Computed values

We ran DFT (r2SCAN) on CrNi6Rh (space group P-6m2) and found that its volume is 11 Å^3/atom.